Computed values

Q: What does ωB97M-V//ωB97X-D3(BJ) give for gaseous YH(NEtMe)2 (name: bis(ethylmethylamido)hydridoyttrium)?
A: The Y 5s character of the added electron's orbital in the geometry-optimised anion is 37 %, the Y 4d character of the added electron's orbital in the geometry-optimised anion is 25 %, the H 1s character of the added electron's orbital in the geometry-optimised anion is 4 %, the portion of the geometry-optimised anion's extra-electron orbital falling outside the shells occupied in the free atoms is 30 % and the √⟨r²⟩ of the excess-electron orbital at the anion's equilibrium structure is 2.7 angstrom.